Simulation summary

Hf3Pd3Al2 [P63/mcm]
functional: DFT-r2SCAN
CIELAB lightness: 79
CIE a*: -4
b* value: 2
C*: 4

BaPdAgSn2 [P4/nmm, tetragonal]
functional: DFT-r2SCAN
CIELAB lightness: 82
CIE a*: -4
b* value: 24
C*: 24

Pt12AlSn3 [P4/mmm]
functional: DFT-r2SCAN
CIELAB lightness: 83
CIE a*: -2
b* value: 1
C*: 2

MnNi2Cu [P4/mmm]
functional: DFT-r2SCAN
CIELAB lightness: 77
CIE a*: 3
b* value: 1
C*: 3

SrCaPt2Sn4 [Amm2, orthorhombic]
functional: DFT-r2SCAN
CIELAB lightness: 76
CIE a*: -1
b* value: -1
C*: 2

La2Mg6Ge3 [P-62m, hexagonal]
functional: DFT-r2SCAN
CIELAB lightness: 81
CIE a*: 4
b* value: 4
C*: 6

ScGe2 [I4_1/amd, tetragonal]
functional: DFT-r2SCAN
CIELAB lightness: 79
CIE a*: 3
b* value: 2
C*: 4

LaRhBi2 [C2/c, monoclinic]
functional: r²SCAN+rVV10
CIELAB lightness: 76
CIE a*: 1
b* value: 2
C*: 2

ScHf2Ni4Ge2Si2 [Immm, orthorhombic]
functional: DFT-r2SCAN
CIELAB lightness: 75
CIE a*: 1
b* value: -1
C*: 1

Sr2MgAg2 [P4/mbm, tetragonal]
functional: DFT-r2SCAN
CIELAB lightness: 87
CIE a*: 1
b* value: 11
C*: 11

BaSi [Pnma, orthorhombic]
functional: DFT-r2SCAN
CIELAB lightness: 68
CIE a*: 0.00
b* value: -7
C*: 7

CaAg4Al8Si [P4mm]
functional: DFT-r2SCAN
CIELAB lightness: 76
CIE a*: 1
b* value: -12
C*: 12

LaIn5Al [P4/mmm]
functional: DFT-r2SCAN
CIELAB lightness: 86
CIE a*: 1
b* value: 4
C*: 4

TmCd2 [P6/mmm]
functional: DFT-r2SCAN
CIELAB lightness: 76
CIE a*: 8
b* value: 8
C*: 11

YZrP [I4/mmm, tetragonal]
functional: DFT-r2SCAN
CIELAB lightness: 74
CIE a*: 0.00
b* value: 4
C*: 4

SrMg2Ga2 [I4/mmm, tetragonal]
functional: DFT-r2SCAN
CIELAB lightness: 83
CIE a*: -1
b* value: 13
C*: 13

Ba2Pd5In4 [Fmmm, orthorhombic]
functional: DFT-r2SCAN
CIELAB lightness: 80
CIE a*: -1
b* value: 14
C*: 14

CaCu6Sb4 [P-6, hexagonal]
functional: DFT-r2SCAN
CIELAB lightness: 79
CIE a*: 2
b* value: 3
C*: 3

Mg2Pd6H [Fm-3m, cubic]
functional: DFT-r2SCAN
CIELAB lightness: 78
CIE a*: -1
b* value: -4
C*: 5

Ti4Ir7Si6 [Im-3m]
functional: DFT-r2SCAN
CIELAB lightness: 77
CIE a*: 1
b* value: 1
C*: 2

VFe2Pt [P4/mmm, tetragonal]
functional: DFT-r2SCAN
CIELAB lightness: 84
CIE a*: -2
b* value: 1
C*: 3

SrCa2Si6 [C2/m, monoclinic]
functional: DFT-r2SCAN
CIELAB lightness: 72
CIE a*: -2
b* value: 4
C*: 5

RhCuAuIn [Pmmm]
functional: DFT-r2SCAN
CIELAB lightness: 75
CIE a*: 1
b* value: 1
C*: 1

La5GaTe4 [I4/m, tetragonal]
functional: r²SCAN+rVV10
CIELAB lightness: 60
CIE a*: 4
b* value: 11
C*: 12